{"formula": "AsP5", "sg": "Cm, #8", "xc": "r2SCAN+rVV10", "calculated band gap E_g [eV]": 0.39}
{"formula": "LaCrAsO", "sg": "P4/nmm", "xc": "DFT (r2SCAN)", "calculated band gap E_g [eV]": 0.00}
{"formula": "cubic lutetium digermanate", "xc": "DFT (r2SCAN)", "calculated band gap E_g [eV]": 4.11}
{"formula": "Sr2MgAs2", "sg": "Cmc21", "xc": "r2SCAN+rVV10", "calculated band gap E_g [eV]": 1.56}